Simulation summary

| Crystal | Space group | Functional | Remark | Formation energy from the elements [eV atom⁻¹] |
|---|---|---|---|---|
| Nb$_2$Ni | I4/mcm | PET-OMat-S (machine-learned potential) | - | -0.16 |
| Ti$_2$CN | P$\bar{3}$m1 | SevenNet-0 (machine-learned potential) | - | -1.37 |
| Li$_2$GaScO$_4$ | I$\bar{4}$ | GGA-PBEsol | - | -2.46 |
| ordered Ti$_2$CGe$_{0.5}$Sn$_{0.5}$ | P$\bar{6}$m2 | SCAN | doubtful: it includes the strain energy of another functional's geometry | -0.89 |